[r2SCAN] Nb6Mo5Pt (Immm): colour parameter L* = 83, CIE a* = 2, yellowness (b*) = 6, CIE 1976 a,b chroma = 6
[r²SCAN+rVV10 shifted to the HSE06 gap] C12H10Eu2O16 (P-1): long-wavelength limit of the optical refractive index n_∞ = 1.72, optical dielectric constant = 2.96, RI at 589 nm = 1.78, double refraction at long wavelengths = 0.228, birefringence Δn at 589 nm = 0.285, Abbe number = 10
[r²SCAN+rVV10] TlLuTe2 (R-3m): V_zz at the Te nucleus = 3.44 ×10²¹ V/m², asymmetry parameter η of the Te EFG tensor = 0.00
[r2SCAN] MoRu6Ga5 (Immm): average interband dielectric loss factor ε″ over the 800–2500 nm band = 32